Simulation summary

1. HfZr3O8 (Cmmm): GGA-PBEsol formation energy per atom -3.5 eV per atom
2. Cs3SbAsCl9 (P3m1): TPSS formation energy per atom -1.4 eV per atom